DFT results

* m-HfO2, substitutional Sn impurity at the Hf site paired with a substitutional Ba impurity at the Hf site: HSE06 (remark: some electrons of Ba_Hf–Sn_Hf(-4) may be the host's own; the host may rearrange around Ba_Hf–Sn_Hf(-4)) metastable transition level above valence band (-3/-4) 4.65 eV, metastable transition level below conduction band (-3/-4) 1.04 eV